Calculated properties

According to r²SCAN, GaN (wurtzite), B content 16.7% of cation sites ((0001) film at +1% biaxial strain, one quasi-random Ga40B8N48 cell, single domain) (remark: the same calculation in r2SCAN+rVV10 missed its lab check; linear only in small strains; functionals disagree widely) has a piezoelectric constant d33,f of a clamped film (along its normal) of 0.02 pm/V.
At the HSE level, m-ZrO2 (space group P21/c) with substitutional Gd at 12.5% and Ti at 6.25% of cation sites plus charge-compensating vacancies at 3.12% of O sites (stress-free, one quasi-random Zr26Gd4Ti2O62 cell) (remark: not checked against measurements) shows a shortest edge of the pseudocubic cell of 5.208 Å, a middle edge of the pseudocubic cell of 5.215 Å and a longest edge of the pseudocubic cell of 5.350 Å.
According to r²SCAN, an O atom (bonded to 1 Ga and 2 Zn; to 1 In, 1 Ga and 2 Zn without the defect; 2.67 Å from the defect) at an O vacancy (charge +2; the missing O was bonded to 1 Ga and 2 Zn; nearest metals Zn at 2.3 Å, Ga at 2.3 Å, Ga at 3.0 Å, Zn at 3.2 Å and Ga at 3.8 Å) in a-InGaZnO4 at a low density of 5.53 g/cm³ (remark: such values missed their lab check; a learned potential made the glass; includes a lasting rearrangement of the glass) has a quadrupole coupling C_Q of ¹⁷O of 4.99 MHz and a field-gradient asymmetry η of 0.35.
At the r²SCAN+rVV10 level, freestanding monolayer h-BN with adsorbed SiH2I2 (coverage 0.74 per nm², intact) shows a net Bader charge on the adsorbate of 0.02 e and a vacuum level shift on adsorption of -0.01 eV.
At the r²SCAN level, a Zn atom (bonded to 4 O; 3.44 Å from the defect) at an O vacancy holding one H (charge -1; as H on metal; the missing O was bonded to 1 Ga and 2 Zn; nearest metals Zn at 1.6 Å, Ga at 1.6 Å, Zn at 2.2 Å, Zn at 2.6 Å and In at 3.3 Å) in In-Ga-Zn oxide (amorphous, 2:1:1 metal atomic ratio) (remark: such values missed their lab check; a learned potential made the glass; the structure isn't a minimum in HSE06; it may ionize in a larger cell; metals trap two of the electrons, and in HSE06 such forms are almost never as stable as charge +1) shows a quadrupole coupling C_Q of ⁶⁷Zn of -10.4 MHz and a field-gradient asymmetry η of 0.15.
According to ωB97M-V//ωB97X-D3(BJ), the TiHF2⁺ + F + 2e⁻ channel in electron ionization of gaseous TiHF3 (remark: not checked against measurements) has a thermochemical threshold energy at 0 K of 14.86 eV.
At the DD-RSH-CAM level, a H-on-F substitution (H(F)) in trigonal YOF shows a highest stable charge of 2 e.
According to DD-PBE0 on HSE06 geometries, a Cu-on-Si substitution (Cu(Si)) in zincblende Si0.5Ge0.5 (an ordered alloy, charge 0, spin 1/2, about Cs symmetry, nucleus: Si with 4 Ge at 2.40 Å, 6.07 Å from the atom with the most spin) (remark: not the lowest state that a search found; not HSE06's ground state; probably depends on the cell's size; a mean over unlike nuclei or directions; sensitive to the k-mesh) has a net spin on the atom (in its Voronoi cell) of 0.015 electrons.
At the RPBE-D3//r²SCAN+rVV10 level, NH3 on the clean bixbyite In2O3(111) surface (coverage 0.56 per nm², intact) shows an adsorption energy (negative if bound) of -0.85 eV.
According to rev-vdW-DF2, SiMeCl3 adsorbed on bare Mo(110) (coverage 0.89 per nm², intact) (remark: the same calculation in r2SCAN+rVV10 missed its lab check; at best metastable, as a reacted form is lower in r2SCAN+rVV10) has an adsorption energy (negative if bound) of -0.70 eV.
At the scalar-relativistic ωB97M-V level, an isolated pair of neutral Cr and Mo atoms (lowest electronic state found, spin-unrestricted) (remark: unlike r2SCAN's) shows a net number of unpaired spins (0.5 Å apart) of 2.
At the r²SCAN+rVV10 level, atomic H adsorbed on TiN(111), with a full layer of O in the places of the next N, and H on one O in three (coverage 1.08 per nm²) (remark: an idealized termination; at best metastable, as a reacted form is lower in r2SCAN+rVV10) shows a deformation energy of the surface of 0.60 eV, an interaction energy of the deformed adsorbate and surface of -2.40 eV, a nonlocal dispersion term of the adsorption energy of -0.03 eV, a zero-point energy change on adsorption of 0.30 eV and a highest harmonic wavenumber of the adsorbate of 3695 cm-1.
At the HSE06 on r²SCAN geometries level, Ge-substituted 3C-SiC (F-43m) at a doping level of 3.0×10²¹ atoms/cm³ (6.25% of C lattice positions) (periodic array of neutral dopants, at the undoped r2SCAN lattice, no spin-orbit coupling) (remark: not checked against measurements) shows a band velocity relative to the undoped band's (corrected for the array's band folding, conduction band, at the level that one electron per dopant would reach) of 1, a spectral weight kept by the unfolded band (conduction band, at the level that one electron per dopant would reach) of 90 %, a share of the band on Ge (conduction band, at the level that one electron per dopant would reach) of 5.2 % and a share of the band on the replaced atom before doping (conduction band, at the level that one electron per dopant would reach) of 1.5 %.
According to TASK on r²SCAN geometries, P-4m2 Si3Ge with 3.8×10²⁰ Ga atoms/cm³ occupying 3.12% of the Ge positions (ordered alloy, periodic array of neutral dopants, at the undoped r2SCAN lattice, no spin-orbit coupling) (remark: the same calculation in HSE06 missed its lab check) has an optical effective mass (undoped host with as many holes in rigid bands) of 0.295 m_e and a unscreened plasma energy (undoped host with as many holes in rigid bands) of 1.33 eV.
According to r²SCAN, an O atom (bonded to 2 In, 1 Ga and 1 Zn; 3.81 Å from the defect) at interstitial H (charge -1; as a hydroxyl; nearest metals Zn at 2.5 Å, In at 2.6 Å, In at 2.7 Å, In at 3.4 Å and In at 3.6 Å) in amorphous In-Ga-Zn oxide (In:Ga:Zn = 10:1:1) (remark: such values missed their lab check; a learned potential made the glass; it may ionize in a larger cell; metals trap two of the electrons, and in HSE06 such forms are almost never as stable as charge +1; includes a lasting rearrangement of the glass) has a quadrupole coupling C_Q of ¹⁷O of 2.65 MHz and a field-gradient asymmetry η of 0.41.
At the HSE06 on r²SCAN+rVV10 geometries level, 4L MoSe2 (AbA/CaC/AbA/BaB) (sites lettered from the bottom, anions in capitals) (remark: not checked against measurements) shows a computed band gap of 1.55 eV.